First-principles data

Within r²SCAN, an O atom (bonded to 2 In and 1 Ga at 1.88 to 2.11 Å) in a-InGaZnO (In:Ga:Zn = 4:2:3) (quenched structure 1, no defects) (remark: such values missed their lab check; a learned potential made the glass) is found to have a C_Q(¹⁷O) of 4.26 MHz and an asymmetry parameter of the nuclear quadrupole interaction of 0.43. A Fe dopant on an Al site (Fe$_{Al}$) in alpha-Al$_{2}$O$_{3}$ [R-3c, No. 167] was studied in DD-RSH-CAM (remark: less sure for a partly filled d or f shell; a charge may not be stable; the carriers may be the host's own; the host's gap may be too wide; this method missed its lab check), where its (+3/+2) thermodynamic transition level above the valence band edge equals 0.97 eV and its (+3/+2) thermodynamic transition level below the conduction band edge equals 9.01 eV. the oxidation of the Si–H bond in the silicon cluster model SiH(SiH$_{3}$)$_{2}$–H by aqueous HOCl (3 additional explicit water molecules, 1 M etchant, single-step oxidation) was studied in r²SCAN-D4/SMD//B3LYP-D4 (remark: this method missed its lab check), where its G$_{rel}$ of the reactant complex (RC) at 25 °C, with the infinitely separated reactants set to zero equals 30.1 kJ/mol, its Gibbs energy of the transition state relative to the separated reactants (Si-O forms, H-O forms, Si-H breaks, O-Cl breaks and 2 H transfers, 25 °C) equals 85.7 kJ/mol and its G$_{rel}$ of the product complex (25 °C, reference: infinitely separated reactants) equals -323.1 kJ/mol. A B–Ga defect pair (B$_{Si}$–Ga$_{Si}$) in diamond cubic Si (most stable geometry for each charge state) was studied in HSEsol (remark: the pair may not be bound), where its (-1/-2) thermodynamic transition level above the valence band edge equals 0.38 eV, its d(E$_{T}$ − E$_{V}$)/dp, -1/-2 level equals -8 meV/GPa and its pressure coefficient of the depth of the (-1/-2) charge transition level below the conduction band edge equals -9 meV/GPa. An O atom (bonded to 1 Ga and 3 Zn; to 1 Ga and 2 Zn without the defect; 3.96 Å from the defect) at an O vacancy holding two H (charge +2; as one H on metal and a hydroxyl; the missing O was bonded to 1 Ga and 3 Zn; nearest metals Ga at 1.7 Å, Zn at 2.1 Å, Zn at 2.2 Å, Zn at 2.7 Å and Ga at 3.0 Å) in a-InGaZnO (In:Ga:Zn = 1:3:2) was studied in r²SCAN (remark: not checked against measurements; a learned potential made the glass; includes a lasting rearrangement of the glass; without the cell's charged background, about 0.2 eV higher per unit of positive charge; with the core hole its sign may differ), where its O 1s binding energy shift in the initial-state approximation, relative to the O mean in the pristine film equals 0.69 eV and its defect-induced initial-state shift in the O 1s binding energy of the same atom equals 0.97 eV. Within ωB97M-V//ωB97X-D3(BJ), gaseous SiCl2(dmp) (name: dichloro(3-dimethylaminopropyl)silicon) (remark: not checked against measurements) is found to have an adiabatic electron affinity EA_ad (anion fragments into a weakly bound complex) of 2.03 eV. The reaction O-GaEt2* + H2O → O-GaEt(OH)* + C2H6 (co-reactant's ligand exchange; following O-H* + GaEt3 → O-GaEt2* + C2H6; the grafted Ga is bonded to one O and one OH of the surface) on alpha-cristobalite SiO$_{2}$ (101) surface, single silanol coverage 4.9 /nm² (surface cell area 1.63 nm²) was studied in ωB97M-V//r²SCAN+rVV10 (remark: r2SCAN+rVV10 missed its lab check on barriers), where its activation energy from the adsorbed state equals 1.40 eV, its E$_{TS}$ relative to separated reactants equals 0.56 eV and its reverse barrier from the adsorbed products equals 1.33 eV. a single gas-phase pair of neutral Tc and Bi atoms (lowest electronic state found, unrestricted calculation) was studied in scalar-relativistic CCSD(T) (remark: unlike r2SCAN's), where its number of excess majority-spin electrons at a distance of 0.5 Å equals 2, its number of excess majority-spin electrons at a distance of 1 Å equals 0.00, its number of excess majority-spin electrons at a distance of 1.1 Å equals 0.00, its number of excess majority-spin electrons at a distance of 1.2 Å equals 0.00, its number of excess majority-spin electrons at a distance of 1.5 Å equals 0.00 and its number of excess majority-spin electrons at a distance of 2.2 Å equals 2. Within optB88-vdW//rev-vdW-DF2, the bond scission of adsorbed Al(CH$_{3}$)Cl$_{2}$ that gives Al(CH$_{3}$)Cl* and Cl* on molybdenum (111) (remark: this method puts whole depositions too far uphill) is found to have a Δ$_{r}$E for separately adsorbed species of -0.12 eV. A C atom (bonded to 3 H and N; one of 4 alike) of intact adsorbed SiMe2(NMe2)2 on pristine CoSi$_{2}$(111) terminated by a complete Si–Co–Si triple layer (0.91 nm⁻² coverage) was studied in r²SCAN ΔSCF on r²SCAN+rVV10 geometries (remark: not checked against measurements; the hole is probably overscreened in this small cell), where its C 1s core-level shift relative to C bonded to 3 H and N in gas-phase SiMe2(NMe2)2 after adding the work function of the adsorbate-free surface equals 0.11 eV and its final-state (screening) part of the C 1s shift (relative to C bonded to 3 H and N in gaseous SiMe2(NMe2)2, after adding the adsorbate-free surface's work function) equals -2.20 eV. the reaction SiF3I* → SiF2I* + F* on Si-terminated C54-TiSi2(111) was studied in harmonic transition-state theory on optB88-vdW//rev-vdW-DF2 (remark: the same calculation in rev-vdW-DF2 missed its lab check on barriers; a lower path, on which other bonds change too, may exist; only an estimate, as no saddle converged), where its log10 k$_{fwd}$ (s⁻¹) at 200 °C equals 3.8, its log10 k$_{fwd}$ (s⁻¹) at 300 °C equals 5.2, its log10 k$_{fwd}$ (s⁻¹) at 400 °C equals 6.2, its log10 of the reverse rate constant in s⁻¹ at 300 °C, per site at unit coverages equals 2.2 and its log10 of the reactive sticking probability at 300 °C equals -7.7. Within r²SCAN+rVV10, NMe3 adsorbed on bare Ru(0001) (0.99 intact molecules per nm²) is found to have a Bader charge on the adsorbate (net, positive for electron loss) of 0.07 e and an adsorption-induced work function change of -1.23 eV.